Compound & Symmetry & Theory & Result & experiment \\
\hline
Ta2GaC MAX phase & - & r²SCAN & density 13.01 g/cm³; energy above competing phases -11 meV/atom; cohesive energy 7.13 eV/atom; states at Fermi level 0.38 per eV per atom & density 13.01 g/cm³ (X-ray diffraction) \\
Li4OBr2 & I4/mmm, tetragonal & r²SCAN & volume 15.0 Å³ per atom & - \\